DFT results

## β-gallium oxide [C2/m], Va_O–N_O pair, charge state -1, on 4-fold and 3-fold coordinated O sites, C1 symmetry
RPBE at r2SCAN's lattice results
shortest N–Ga bond length at the defect: 1.853 angstrom